Simulation summary

r2SCAN+rVV10 gives Mn2TiS6 (P-3m1) a calculated band-gap energy of 0.16 eV. DFT (LDA) gives Rb2HCl (P4/mmm) a cell volume per atom of 30.1 Å^3/atom. DFT (LDA) predicts that SrAg3Ga2 (P6/mmm) has a DOS near EF (about ±0.4 eV) of 0.438 states/eV per atom. DFT-PBEsol predicts that Ca3GeS4 (Pmm2) has a formation energy per atom of -1.73 eV/atom. DFT-PBEsol predicts that BiZnCaSrAs (Cmc2_1) has a formation energy per atom of -0.86 eV/atom. DFT (r2SCAN) predicts that FeV2NbTi2 (C2/m) (remark: without LO-TO splitting) has a highest phonon wavenumber at q = 0 (without LO–TO splitting) of 379 cm^-1. DFT (r2SCAN) predicts that ScVF6 (Fm-3m) has a formation energy per atom of -3.73 eV/atom. HSE06+D3(BJ) predicts that orthorhombic SiSe2 (Ibam) has a calculated direct band gap of 2.930 eV. r2SCAN+rVV10 gives Sc2As (P4/nmm) a calculated band-gap energy of 0.00 eV. DFT (r2SCAN) gives Al3PtTa2 (P3m1) a formation energy per atom of -0.26 eV/atom. hybrid DFT (HSE06) gives Ni2CoPt6Cd3 (C2/m) (remark: doubtful) a cell volume per atom of 15.5 Å^3/atom. DFT-PBEsol predicts that ordered In0.25Al0.75P0.5Sb0.5 (R3m) (under biaxial strain of +0.5% in the (0001) plane) has a calculated band-gap energy of 0.40 eV. DFT (LDA) gives ordered TaGe0.25Si1.75 (Pmm2) (same cell size and shape as W4GeSi7) a DOS near EF (about ±0.4 eV) of 0.280 states/eV per atom. r2SCAN+rVV10 predicts that ordered WS0.25Te1.75 (P3m1) has a formation energy per atom of -0.16 eV/atom. DFT (r2SCAN) predicts that Co6LiP4 (P-6m2) has a ρ(300 K) of 60.3 μΩ cm. DFT (r2SCAN) gives Al3PAsSb (C222) a calculated band-gap energy of 1.25 eV.